Simulation summary

Compound, Symmetry, System, Functional, Remark, Relative energy taking the R3 atomic ordering with 68% unlike-species pairs as zero [meV/atom]
rhombohedral Pb₂ZnPtO₆, "R3, No. 146", R3 order with 40% unlike pairs, mBEEF, doubtful: it includes the strain energy of another functional's geometry, -47.01